Relaxed structures from a DFT study of these cases:
- tetrakis(dimethylamido)hafnium adsorbed on a full inhibitor layer of diethyl disulfide (bound by Et2S2 → 2 C2H5S*; 2.7 per nm²) on bare W(110)
- the reaction Hf(NMe2)4 → C8H23HfN4* + H* (by C-H scission; Hf(NMe2)4 = tetrakis(dimethylamido)hafnium) at a full inhibitor layer of diethyl disulfide (bound by Et2S2 → 2 C2H5S*; 2.7 per nm²) on bare W(110)
- the reaction [C2H5S]* + Hf(NMe2)4 → NMe2* + [C2H5S]Hf(NMe2)3 (Hf(NMe2)4 = tetrakis(dimethylamido)hafnium) at a full inhibitor layer of diethyl disulfide (bound by Et2S2 → 2 C2H5S*; 2.7 per nm²) on bare W(110)
- the reaction Hf(NMe2)4 → Hf(NMe2)3* + NMe2* (Hf(NMe2)4 = tetrakis(dimethylamido)hafnium) at a full inhibitor layer of diethyl disulfide (bound by Et2S2 → 2 C2H5S*; 2.7 per nm²) on bare W(110)
- tetrakis(dimethylamido)hafnium adsorbed on a full inhibitor layer of diethyl disulfide (bound by Et2S2 → 2 C2H5S*; 2.7 per nm²), less one molecule per cell, on bare W(110)
- the reaction Hf(NMe2)4 → Hf(NMe2)3* + NMe2* (Hf(NMe2)4 = tetrakis(dimethylamido)hafnium) at a full inhibitor layer of diethyl disulfide (bound by Et2S2 → 2 C2H5S*; 2.7 per nm²), less one molecule per cell, on bare W(110)
- the reaction Hf(NMe2)4 → C8H23HfN4* + H* (by C-H scission; Hf(NMe2)4 = tetrakis(dimethylamido)hafnium) at a full inhibitor layer of diethyl disulfide (bound by Et2S2 → 2 C2H5S*; 2.7 per nm²), less one molecule per cell, on bare W(110)
- the reaction [C2H5S]* + Hf(NMe2)4 → NMe2* + [C2H5S]Hf(NMe2)3 (Hf(NMe2)4 = tetrakis(dimethylamido)hafnium) at a full inhibitor layer of diethyl disulfide (bound by Et2S2 → 2 C2H5S*; 2.7 per nm²), less one molecule per cell, on bare W(110)

They can include metastable forms and reference structures, such as a clean host or a free molecule. Learned potentials proposed many of the starting structures, and made any amorphous part.

A slab (C16H40S8W84), relaxed in r2SCAN+rVV10 with the first 42 atoms held:
148
Lattice="12.9382 0 0 -5.9863 11.47 0 0 0 25" pbc="T T F"
W 3.862 0.273 6
W 11.586 0.819 6
W 6.373 1.365 6
W 1.159 1.912 6
W 8.883 2.458 6
W 3.669 3.004 6
W -1.545 3.55 6
W 6.179 4.096 6
W 0.965 4.643 6
W 8.69 5.189 6
W 3.476 5.735 6
W -1.738 6.281 6
W 5.986 6.827 6
W 0.772 7.374 6
W 8.497 7.92 6
W 3.283 8.466 6
W -1.931 9.012 6
W 5.793 9.558 6
W 0.579 10.104 6
W -4.635 10.651 6
W 3.09 11.197 6
W 0 0 8.235
W 7.724 0.546 8.235
W 2.51 1.092 8.235
W 10.235 1.639 8.235
W 5.021 2.185 8.235
W -0.193 2.731 8.235
W 7.531 3.277 8.235
W 2.317 3.823 8.235
W 10.042 4.37 8.235
W 4.828 4.916 8.235
W -0.386 5.462 8.235
W 7.338 6.008 8.235
W 2.124 6.554 8.235
W -3.09 7.101 8.235
W 4.635 7.647 8.235
W -0.579 8.193 8.235
W 7.145 8.739 8.235
W 1.931 9.285 8.235
W -3.283 9.832 8.235
W 4.441 10.378 8.235
W -0.772 10.924 8.235
W 1.156 1.932 10.428
W 3.275 8.469 10.402
W 3.857 0.286 10.463
W 11.585 0.818 10.467
W 6.361 1.36 10.505
W 8.887 2.46 10.47
W 3.673 3.004 10.457
W -1.54 3.557 10.469
W 6.181 4.089 10.494
W 0.963 4.64 10.477
W 8.709 5.185 10.453
W 3.482 5.724 10.472
W -1.742 6.293 10.487
W 6.002 6.831 10.452
W 0.771 7.372 10.464
W 8.486 7.909 10.475
W -1.926 9.018 10.517
W 5.788 9.547 10.489
W 0.574 10.096 10.463
W -4.641 10.629 10.48
W 3.083 11.199 10.47
W 0.006 0.014 12.595
W 2.504 1.138 12.616
W 10.223 1.627 12.633
W 7.38 6 12.631
W 2.118 6.584 12.639
W 4.557 7.648 12.572
W 1.92 9.239 12.598
W -3.362 9.771 12.649
W 7.783 0.581 12.666
W 5.055 2.252 12.738
W -0.195 2.681 12.654
W 7.524 3.275 12.704
W 2.342 3.81 12.676
W 10.072 4.374 12.667
W 4.825 4.946 12.656
W -0.354 5.45 12.65
W -0.624 8.168 12.736
W 4.447 10.378 12.677
W -0.795 10.943 12.73
W -3.074 7.062 12.751
W 7.121 8.709 12.777
S 5.858 6.762 14.34
S 0.963 10.531 14.348
S -2.555 11.293 14.364
S 11.078 3.048 14.473
S 1.339 5.099 14.472
S 6.143 10.191 14.516
S 6.395 2.434 14.785
S -1.927 7.898 14.811
H -1.078 5.729 15.554
H -0.165 0.718 15.714
H 10.494 1.135 15.827
H 4.96 4.083 15.813
H 6.655 4.599 15.783
H 3.143 5.995 15.761
H -4.995 10.861 15.895
C 10.403 2.207 16.011
H 9.342 2.468 16.013
C 5.99 3.769 16.01
C 2.081 5.906 15.996
C 6.889 11.129 15.957
H 3.524 2.202 16.051
C -1.332 6.661 16.058
H 1.65 6.908 16.051
H 2.745 9.043 16.106
C 3.62 0.06 16.202
C 5.826 7.129 16.179
H 7.811 7.973 16.2
H 5.275 8.07 16.24
C 1.092 10.43 16.187
H 3.219 10.732 16.183
H 4.691 0.008 16.388
H 1.971 1.454 16.379
H -0.42 7.101 16.468
H 0.327 9.713 16.496
C 3.037 1.396 16.604
H 5.237 6.331 16.634
H 7.747 6.261 16.578
C 2.496 10.006 16.557
H 0.846 11.43 16.553
C 7.229 7.209 16.721
H -2.855 10.67 16.665
H 9.746 5.841 16.755
H 2.223 4.062 17.103
C -2.369 6.444 17.14
H -0.725 2.439 17.172
C 11.146 2.665 17.246
C 1.813 5.066 17.226
C 6.273 10.762 17.29
H 5.205 10.984 17.315
C 6.187 3.263 17.425
H -1.897 3.741 17.385
H 0.742 4.972 17.414
H -2.78 7.392 17.498
H 6.407 9.703 17.512
H 5.548 2.402 17.634
H 7.224 2.956 17.586
H 2.596 9.929 17.644
H 3.182 1.563 17.676
H 7.221 7.431 17.793
H -1.933 5.924 17.997
H 10.756 2.166 18.138
H 2.278 5.516 18.108
H 6.751 11.336 18.09
H 5.95 4.044 18.154

A slab (C24H64HfN4S8W84), relaxed in r2SCAN+rVV10 with the first 42 atoms held:
185
Lattice="12.9382 0 0 -5.9863 11.47 0 0 0 32.5" pbc="T T F"
W 3.862 0.273 6
W 11.586 0.819 6
W 6.373 1.365 6
W 1.159 1.912 6
W 8.883 2.458 6
W 3.669 3.004 6
W -1.545 3.55 6
W 6.179 4.096 6
W 0.965 4.643 6
W 8.69 5.189 6
W 3.476 5.735 6
W -1.738 6.281 6
W 5.986 6.827 6
W 0.772 7.374 6
W 8.497 7.92 6
W 3.283 8.466 6
W -1.931 9.012 6
W 5.793 9.558 6
W 0.579 10.104 6
W -4.635 10.651 6
W 3.09 11.197 6
W 0 0 8.235
W 7.724 0.546 8.235
W 2.51 1.092 8.235
W 10.235 1.639 8.235
W 5.021 2.185 8.235
W -0.193 2.731 8.235
W 7.531 3.277 8.235
W 2.317 3.823 8.235
W 10.042 4.37 8.235
W 4.828 4.916 8.235
W -0.386 5.462 8.235
W 7.338 6.008 8.235
W 2.124 6.554 8.235
W -3.09 7.101 8.235
W 4.635 7.647 8.235
W -0.579 8.193 8.235
W 7.145 8.739 8.235
W 1.931 9.285 8.235
W -3.283 9.832 8.235
W 4.441 10.378 8.235
W -0.772 10.924 8.235
W 1.161 1.941 10.437
W 8.698 5.184 10.439
W 3.283 8.45 10.442
W 3.859 0.288 10.472
W 11.585 0.824 10.461
W 6.361 1.347 10.511
W 8.886 2.459 10.462
W 3.66 2.994 10.471
W -1.539 3.56 10.459
W 6.176 4.083 10.473
W 0.977 4.643 10.471
W 3.465 5.727 10.481
W -1.744 6.284 10.473
W 6 6.838 10.459
W 0.771 7.375 10.476
W 8.48 7.919 10.46
W -1.928 9.026 10.497
W 5.791 9.557 10.495
W 0.585 10.096 10.46
W -4.636 10.643 10.481
W 3.085 11.186 10.481
W 0.018 0.061 12.582
W 2.513 1.149 12.638
W 10.214 1.626 12.607
W 4.822 4.893 12.561
W -0.418 5.481 12.608
W 7.353 5.993 12.64
W 4.622 7.628 12.625
W 1.944 9.19 12.625
W 7.779 0.557 12.671
W 5.046 2.226 12.733
W -0.207 2.767 12.651
W 7.527 3.278 12.687
W 2.273 3.833 12.735
W 9.99 4.349 12.667
W 2.162 6.51 12.745
W -3.113 7.092 12.658
W -0.576 8.169 12.67
W -3.319 9.777 12.658
W 4.467 10.382 12.671
W 7.147 8.754 12.797
W -0.774 10.891 12.751
S 6.211 7.131 14.404
S 0.985 10.493 14.389
S -2.531 11.279 14.388
S 11.052 3.043 14.466
N 2.321 5.111 14.517
S -1.497 6.731 14.472
S 6.195 10.32 14.527
H 4.458 5.126 14.699
S 6.488 2.432 14.766
H 0.283 4.923 15.102
C 3.547 5.137 15.307
H 6.13 4.693 15.543
C 1.274 4.951 15.542
H -0.063 0.863 15.694
H 10.778 1.052 15.78
H 9.329 2.06 15.808
H -4.88 11.022 15.808
C 10.413 2.066 15.925
H 3.596 4.249 15.949
H 3.612 6.043 15.929
H 0.139 7.792 15.897
C 7.008 11.276 15.938
C -0.934 7.628 16.025
H 8.4 8.469 15.986
H -1.455 8.588 15.997
H 3.345 11.061 15.958
C 6.376 3.768 16.056
H 1.423 4.006 16.088
H 8.481 4.188 16.105
H 8.574 6.727 16.083
H 3.975 2.004 16.243
C 6.538 7.411 16.218
H 2.943 9.37 16.242
C 1.246 10.687 16.213
C -2.311 11.35 16.241
H 1.336 5.773 16.266
H 6.94 0.247 16.434
H -1.275 11.075 16.42
C 8.014 7.575 16.485
H 5.945 8.291 16.464
C 2.692 10.396 16.522
H 2.307 1.527 16.55
C 3.349 1.265 16.748
H 5.56 3.486 16.727
H 6.111 6.542 16.726
H 0.575 9.979 16.705
H -2.964 10.577 16.654
C 7.684 3.914 16.802
C 10.884 2.684 17.221
H -0.963 2.701 17.262
H 7.965 2.988 17.31
H 10.532 3.714 17.315
H -0.727 5.869 17.262
C -1.251 6.827 17.271
C 6.488 10.923 17.316
H -2.321 6.631 17.358
H 5.403 11.028 17.382
H 7.609 4.702 17.559
H 8.208 7.647 17.561
H 6.75 9.901 17.595
H 2.872 10.526 17.593
H 3.53 1.322 17.825
H 4.24 8.708 17.89
H -0.022 0.125 18.06
H 10.522 2.117 18.084
H -0.926 7.376 18.162
H 0.826 2.848 18.359
H 3.87 4.64 18.353
S 2.284 7.555 18.594
H 4.687 7.224 18.712
H 5.536 5.019 18.798
C 4.04 8.1 18.772
C 4.625 4.507 19.142
H 2.357 2.873 19.239
H 4.855 3.432 19.197
H -1.04 4.416 19.24
C 1.28 3.013 19.346
N 0.984 4.331 19.862
H 0.903 2.225 20.016
C 4.317 8.89 20.036
H 5.35 9.251 20.038
C -0.428 4.509 20.146
H 3.652 9.753 20.113
Hf 2.296 5.806 20.317
N 4.155 5.034 20.409
H -0.616 5.502 20.568
H -0.79 3.762 20.869
H 4.174 8.276 20.93
H 6.056 5.493 21.201
C 5.144 4.933 21.456
H 5.442 3.89 21.631
H 1.654 8.625 21.726
N 1.797 6.574 22.119
H 4.75 5.337 22.391
C 1.533 7.927 22.555
H 1.778 4.585 22.815
H 0.506 8.031 22.939
C 1.591 5.602 23.178
H 2.213 8.232 23.364
H 0.56 5.629 23.562
H 2.266 5.778 24.028

A slab (C24H64HfN4S8W84), relaxed in r2SCAN+rVV10 with the first 42 atoms held:
185
Lattice="12.9382 0 0 -5.9863 11.47 0 0 0 32.5" pbc="T T F"
W 3.862 0.273 6
W 11.586 0.819 6
W 6.373 1.365 6
W 1.159 1.912 6
W 8.883 2.458 6
W 3.669 3.004 6
W -1.545 3.55 6
W 6.179 4.096 6
W 0.965 4.643 6
W 8.69 5.189 6
W 3.476 5.735 6
W -1.738 6.281 6
W 5.986 6.827 6
W 0.772 7.374 6
W 8.497 7.92 6
W 3.283 8.466 6
W -1.931 9.012 6
W 5.793 9.558 6
W 0.579 10.104 6
W -4.635 10.651 6
W 3.09 11.197 6
W 0 0 8.235
W 7.724 0.546 8.235
W 2.51 1.092 8.235
W 10.235 1.639 8.235
W 5.021 2.185 8.235
W -0.193 2.731 8.235
W 7.531 3.277 8.235
W 2.317 3.823 8.235
W 10.042 4.37 8.235
W 4.828 4.916 8.235
W -0.386 5.462 8.235
W 7.338 6.008 8.235
W 2.124 6.554 8.235
W -3.09 7.101 8.235
W 4.635 7.647 8.235
W -0.579 8.193 8.235
W 7.145 8.739 8.235
W 1.931 9.285 8.235
W -3.283 9.832 8.235
W 4.441 10.378 8.235
W -0.772 10.924 8.235
W 1.163 1.94 10.435
W 8.696 5.183 10.44
W 3.282 8.451 10.441
W 3.862 0.289 10.473
W 11.586 0.824 10.462
W 6.362 1.348 10.512
W 8.885 2.459 10.463
W 3.661 2.995 10.471
W -1.54 3.558 10.458
W 6.175 4.084 10.475
W 0.976 4.641 10.47
W 3.465 5.728 10.48
W -1.746 6.282 10.472
W 5.999 6.837 10.458
W 0.77 7.375 10.475
W 8.479 7.918 10.459
W -1.927 9.026 10.495
W 5.791 9.557 10.496
W 0.588 10.098 10.457
W -4.636 10.643 10.483
W 3.086 11.187 10.482
W 0.019 0.061 12.582
W 2.518 1.149 12.636
W 10.214 1.625 12.615
W -0.209 2.767 12.65
W 4.819 4.895 12.563
W -0.418 5.481 12.608
W 7.351 5.995 12.641
W 4.618 7.63 12.623
W 1.942 9.192 12.626
W 7.783 0.559 12.674
W 5.048 2.228 12.739
W 7.527 3.278 12.691
W 2.27 3.831 12.735
W 9.99 4.348 12.665
W 2.161 6.508 12.742
W -3.119 7.092 12.658
W -0.576 8.166 12.659
W -3.317 9.775 12.658
W 4.466 10.382 12.675
W 7.144 8.753 12.798
W -0.766 10.89 12.751
S 6.192 7.127 14.402
S 1.002 10.502 14.396
S -2.523 11.275 14.383
S 11.055 3.036 14.46
N 2.315 5.103 14.516
S -1.51 6.739 14.466
S 6.205 10.319 14.527
H 4.449 4.972 14.696
S 6.489 2.438 14.778
H 0.276 4.942 15.107
C 3.546 5.145 15.295
H 6.163 4.71 15.546
C 1.267 4.97 15.546
H -0.011 0.845 15.694
H 3.682 6.11 15.799
H -1.41 8.705 15.847
H -4.853 10.982 15.802
H 10.873 1.127 15.9
H 9.412 2.117 15.932
H 0.137 7.814 15.873
C 7.04 11.255 15.937
C 10.5 2.143 16.002
H 3.546 4.339 16.042
C -0.949 7.723 15.963
H 8.374 8.433 16.006
H 3.392 11.079 16.024
C 6.371 3.779 16.066
H 1.41 4.034 16.108
H 8.506 6.687 16.12
H 3.002 9.368 16.103
H 8.48 4.176 16.177
C 6.486 7.415 16.222
C 1.292 10.664 16.223
C -2.285 11.339 16.234
H 3.985 1.995 16.264
H 1.329 5.804 16.259
H -1.241 11.082 16.401
H 6.999 0.22 16.471
H 2.318 1.499 16.53
C 7.961 7.553 16.507
H 5.906 8.309 16.454
C 2.741 10.35 16.505
H -2.919 10.553 16.65
C 3.357 1.245 16.748
H 5.532 3.52 16.718
H 6.038 6.557 16.73
H 0.622 9.952 16.708
C 7.661 3.899 16.848
C 11.013 2.841 17.242
H -0.832 2.886 17.239
C -1.361 7.019 17.235
H 7.919 2.963 17.348
H 10.636 3.866 17.297
H -0.884 6.039 17.296
H -2.442 6.878 17.276
C 6.524 10.911 17.319
H 3.776 7.89 17.416
H 5.439 11.015 17.388
H 7.571 4.676 17.614
H 8.142 7.629 17.585
H 6.784 9.891 17.604
H 2.918 10.35 17.585
H 3.514 1.291 17.829
H 0.018 0.117 18.057
H 10.697 2.312 18.147
H -1.047 7.595 18.11
H 3.911 6.32 18.172
H 3.55 3.732 18.364
C 3.657 7.364 18.364
H 1.293 2.497 18.479
S 1.864 7.487 18.759
H 5.609 7.91 19.102
H -0.803 4.76 19.228
C 4.563 7.964 19.423
C 3.436 3.851 19.451
C 1.325 2.7 19.559
H 4.312 9.012 19.599
H 3.97 4.768 19.738
H -2.125 5.819 19.712
H 0.297 2.76 19.922
H 3.957 3.015 19.94
N 2.043 3.918 19.854
H 1.8 1.832 20.04
C -1.345 5.149 20.099
H 4.464 7.432 20.372
Hf 1.5 5.754 20.486
H -1.84 4.297 20.586
N -0.443 5.837 21.005
H -1.882 7.125 21.854
N 2.655 6.238 22.069
H 1.708 8.118 22.05
C -1.128 6.384 22.154
H 3.807 4.508 22.324
H 3.399 8.164 22.543
C 2.475 7.572 22.61
C 3.704 5.51 22.744
H -1.646 5.6 22.723
H 4.675 6.022 22.654
H -0.42 6.872 22.825
H 2.169 7.545 23.666
H 3.494 5.404 23.817

A slab (C16H40S8W84), relaxed in r2SCAN+rVV10 with the first 42 atoms held:
148
Lattice="12.9382 0 0 -5.9863 11.47 0 0 0 25" pbc="T T F"
W 3.862 0.273 6
W 11.586 0.819 6
W 6.373 1.365 6
W 1.159 1.912 6
W 8.883 2.458 6
W 3.669 3.004 6
W -1.545 3.55 6
W 6.179 4.096 6
W 0.965 4.643 6
W 8.69 5.189 6
W 3.476 5.735 6
W -1.738 6.281 6
W 5.986 6.827 6
W 0.772 7.374 6
W 8.497 7.92 6
W 3.283 8.466 6
W -1.931 9.012 6
W 5.793 9.558 6
W 0.579 10.104 6
W -4.635 10.651 6
W 3.09 11.197 6
W 0 0 8.235
W 7.724 0.546 8.235
W 2.51 1.092 8.235
W 10.235 1.639 8.235
W 5.021 2.185 8.235
W -0.193 2.731 8.235
W 7.531 3.277 8.235
W 2.317 3.823 8.235
W 10.042 4.37 8.235
W 4.828 4.916 8.235
W -0.386 5.462 8.235
W 7.338 6.008 8.235
W 2.124 6.554 8.235
W -3.09 7.101 8.235
W 4.635 7.647 8.235
W -0.579 8.193 8.235
W 7.145 8.739 8.235
W 1.931 9.285 8.235
W -3.283 9.832 8.235
W 4.441 10.378 8.235
W -0.772 10.924 8.235
W 1.159 1.939 10.433
W 8.702 5.18 10.438
W 3.281 8.457 10.427
W 3.861 0.288 10.471
W 11.588 0.821 10.464
W 6.36 1.351 10.511
W 8.885 2.457 10.464
W 3.666 2.998 10.472
W -1.538 3.556 10.464
W 6.171 4.086 10.487
W 0.979 4.638 10.468
W 3.476 5.724 10.482
W -1.743 6.28 10.476
W 6 6.836 10.453
W 0.764 7.376 10.466
W 8.482 7.917 10.464
W -1.931 9.026 10.501
W 5.792 9.553 10.495
W 0.582 10.101 10.453
W -4.638 10.637 10.487
W 3.086 11.191 10.477
W 0.017 0.044 12.592
W 2.504 1.138 12.622
W 10.218 1.621 12.612
W 4.824 4.918 12.619
W -0.414 5.465 12.613
W 7.369 5.983 12.626
W 4.591 7.631 12.607
W 1.933 9.215 12.607
W 7.777 0.559 12.677
W 5.042 2.239 12.742
W -0.206 2.747 12.658
W 7.526 3.271 12.687
W 2.291 3.841 12.724
W 9.997 4.34 12.673
W 2.135 6.562 12.695
W -3.109 7.088 12.67
W -0.591 8.175 12.664
W -3.325 9.773 12.672
W 4.464 10.378 12.672
W -0.778 10.894 12.749
W 7.13 8.723 12.795
S 6.087 6.983 14.374
S 0.985 10.479 14.395
S -2.52 11.337 14.391
S 11.063 3.027 14.474
S -1.457 6.706 14.467
S 6.201 10.263 14.522
S 1.831 5.199 14.745
S 6.48 2.385 14.754
H 6.039 4.616 15.521
H -0.008 0.757 15.726
H 4.033 4.864 15.651
H 10.774 1.021 15.776
H 3.513 6.545 15.83
H 0.242 7.707 15.844
C 10.447 2.046 15.947
H 9.36 2.074 15.861
H 3.51 2.334 15.948
H -4.871 10.869 15.855
C 6.303 3.704 16.049
C 3.206 5.505 15.954
C -0.828 7.56 16.012
H 8.203 8.365 16.023
H -1.336 8.528 16.037
H 3.427 10.432 15.981
C 7.022 11.164 15.96
H 8.401 6.625 16.111
C 3.789 0.219 16.202
H 8.397 4.185 16.162
C 6.35 7.275 16.205
C 1.293 10.613 16.225
H 4.873 0.251 16.288
H 2.614 8.906 16.297
H 7.252 0.213 16.44
H 5.737 8.151 16.427
H 2.069 1.503 16.512
C 7.819 7.462 16.503
C 3.156 1.532 16.599
C 2.621 9.968 16.552
H 5.475 3.396 16.693
H 5.922 6.404 16.705
H 0.455 10.112 16.713
C 7.588 3.878 16.831
H -2.59 10.83 16.751
H -0.633 5.726 17.119
C 10.969 2.636 17.239
C -1.116 6.7 17.224
H -0.876 2.642 17.254
H 7.882 2.949 17.326
H -2.189 6.539 17.345
C 6.451 10.815 17.318
H 10.626 3.665 17.363
C 2.736 5.214 17.365
H 5.377 10.997 17.363
H 2.384 4.184 17.457
H 3.418 1.772 17.634
H 7.47 4.645 17.602
H 1.912 5.873 17.646
H 7.985 7.527 17.584
H 6.632 9.771 17.574
H 2.834 10.074 17.62
H 10.62 2.055 18.098
H 3.548 5.363 18.084
H -0.737 7.176 18.134
H 6.925 11.435 18.086

A slab (C24H64HfN4S8W84), relaxed in r2SCAN+rVV10 with the first 42 atoms held:
185
Lattice="12.9382 0 0 -5.9863 11.47 0 0 0 32.5" pbc="T T F"
W 3.862 0.273 6
W 11.586 0.819 6
W 6.373 1.365 6
W 1.159 1.912 6
W 8.883 2.458 6
W 3.669 3.004 6
W -1.545 3.55 6
W 6.179 4.096 6
W 0.965 4.643 6
W 8.69 5.189 6
W 3.476 5.735 6
W -1.738 6.281 6
W 5.986 6.827 6
W 0.772 7.374 6
W 8.497 7.92 6
W 3.283 8.466 6
W -1.931 9.012 6
W 5.793 9.558 6
W 0.579 10.104 6
W -4.635 10.651 6
W 3.09 11.197 6
W 0 0 8.235
W 7.724 0.546 8.235
W 2.51 1.092 8.235
W 10.235 1.639 8.235
W 5.021 2.185 8.235
W -0.193 2.731 8.235
W 7.531 3.277 8.235
W 2.317 3.823 8.235
W 10.042 4.37 8.235
W 4.828 4.916 8.235
W -0.386 5.462 8.235
W 7.338 6.008 8.235
W 2.124 6.554 8.235
W -3.09 7.101 8.235
W 4.635 7.647 8.235
W -0.579 8.193 8.235
W 7.145 8.739 8.235
W 1.931 9.285 8.235
W -3.283 9.832 8.235
W 4.441 10.378 8.235
W -0.772 10.924 8.235
W 0.984 4.635 10.431
W 8.714 5.181 10.438
W 3.279 8.472 10.44
W 3.849 0.278 10.48
W 11.579 0.81 10.456
W 6.358 1.35 10.494
W 1.164 1.925 10.464
W 8.895 2.461 10.476
W 3.656 2.993 10.489
W -1.549 3.552 10.47
W 6.177 4.096 10.473
W 3.474 5.731 10.473
W -1.745 6.283 10.466
W 5.997 6.837 10.46
W 0.771 7.367 10.476
W 8.474 7.914 10.455
W -1.925 9.022 10.491
W 5.786 9.552 10.494
W 0.579 10.099 10.476
W -4.633 10.649 10.485
W 3.084 11.199 10.475
W 0.004 0.035 12.598
W -0.204 2.727 12.551
W 4.809 4.92 12.65
W -0.369 5.441 12.617
W 7.359 5.979 12.608
W 2.115 6.521 12.628
W -3.096 7.092 12.641
W 4.58 7.63 12.609
W 1.927 9.234 12.638
W -3.321 9.797 12.616
W 7.766 0.572 12.657
W 10.205 1.628 12.696
W 5.065 2.208 12.663
W 7.531 3.305 12.673
W 2.366 3.842 12.701
W 10.037 4.342 12.726
W -0.569 8.153 12.681
W 4.452 10.382 12.679
W 2.44 1.149 12.81
W 7.133 8.725 12.779
W -0.785 10.893 12.753
S -1.461 6.608 14.425
S 6.135 6.977 14.379
S 0.981 10.615 14.442
N 2.142 2.674 14.497
S 6.105 10.271 14.514
S -2.559 11.11 14.52
H 0.002 2.396 14.591
S 6.396 2.527 14.701
S 10.481 3.017 14.743
H 4.109 2.559 15.199
C 0.848 2.846 15.153
H 1.959 7.856 15.344
H 0.649 3.896 15.381
C 3.114 2.725 15.585
H 5.155 4.45 15.569
H 0.674 0.185 15.746
H -4.128 9.765 15.745
H 11.952 0.791 15.803
H 4.325 8.314 15.831
H 8.451 2.314 15.861
C 6.035 3.897 15.908
H 6.896 4.556 15.852
H 8.633 7.628 15.895
H -2.478 9.178 15.908
C 6.59 11.379 15.943
H 5.61 0.184 16.048
H 8.331 5.918 16.04
C -3.107 10.064 15.982
H 0.796 2.268 16.089
H 3.073 3.689 16.103
H 3.367 9.744 16.102
C 9.325 2.877 16.18
C -0.952 6.809 16.211
H 0.134 6.822 16.154
C 6.557 7.149 16.2
C 0.355 10.861 16.198
H 2.894 1.93 16.311
H 9.014 3.896 16.418
C 8.026 6.893 16.426
C 2.316 7.882 16.381
H -0.163 9.927 16.43
H 6.268 8.164 16.462
C 3.555 8.733 16.473
H -1.133 4.708 16.621
H -1.318 7.776 16.562
H 5.895 6.449 16.713
S 2.637 6.128 16.833
H 7.997 0.586 16.866
H 1.498 8.275 16.99
H 10.254 1.179 17.142
C -1.431 5.658 17.066
H -2.515 5.655 17.18
C 1.375 11.254 17.238
H 5.045 2.601 17.343
C 5.85 3.34 17.306
C -3 10.761 17.321
C 6.408 10.758 17.31
H 2.285 0.124 17.394
C 10.028 2.225 17.355
H 8.258 6.939 17.496
H 3.928 8.779 17.501
H 7.067 9.899 17.459
H 2.011 10.428 17.549
H 5.38 10.433 17.468
H -1.997 11.147 17.506
H 10.968 2.73 17.595
H 6.764 2.857 17.66
H 5.591 4.141 18.006
H 12.635 0.026 18.084
H 6.838 0.16 18.124
H -0.971 5.732 18.056
H -3.243 10.054 18.121
H 9.393 2.253 18.246
H 2.255 2.57 18.577
H 1.057 3.859 18.672
H -0.675 8.095 18.999
H 5.308 6.202 19.057
H 5.665 7.931 19.068
H 1.014 8.623 19.069
C 1.809 3.309 19.257
Hf 2.459 6.126 19.279
C 0.231 8.092 19.625
C 5.236 7.111 19.665
N 2.812 4.215 19.793
H 4.361 2.786 19.901
N 0.654 6.748 19.965
N 3.858 7.376 20.033
H 1.278 2.767 20.053
H 4.079 9.468 20.236
H -1.304 5.994 20.258
C 3.847 3.529 20.529
H 0.015 8.689 20.524
H 5.872 6.971 20.551
C -0.33 6.057 20.768
C 3.728 8.591 20.804
H 4.592 4.241 20.89
H 0.001 5.04 20.988
H 2.686 8.761 21.081
H 3.438 2.997 21.399
H -0.499 6.571 21.725
H 4.319 8.547 21.729

A molecule (C8H23HfN3S), relaxed in r2SCAN+rVV10:
36
C8H23HfN3S
C -1.617 1.687 -2.839
C -0.225 2.147 -2.449
S 0.949 0.752 -2.197
H -2.269 2.546 -3.02
H -2.057 1.078 -2.047
H -1.583 1.082 -3.746
H 0.215 2.755 -3.24
H -0.255 2.767 -1.552
Hf 0.394 -0.179 0.02
C -2.726 -0.418 0.661
N -1.486 0.315 0.55
C -1.643 1.724 0.859
H -3.49 -0.025 -0.025
H -2.567 -1.471 0.426
H -3.139 -0.357 1.677
H -2.332 2.225 0.162
H -0.679 2.247 0.795
H -2.024 1.879 1.878
C -0.277 -2.777 -1.155
N 0.594 -2.171 -0.163
C 1.464 -3.131 0.474
H -0.904 -2.018 -1.637
H -0.944 -3.527 -0.707
H 0.298 -3.267 -1.953
H 2.101 -2.636 1.209
H 0.89 -3.911 0.995
H 2.111 -3.637 -0.257
C 3.098 0.282 1.072
N 1.699 0.44 1.429
C 1.525 1.091 2.705
H 3.198 -0.211 0.097
H 3.613 1.249 0.995
H 3.636 -0.332 1.808
H 0.464 1.185 2.946
H 2.001 0.52 3.515
H 1.968 2.098 2.714
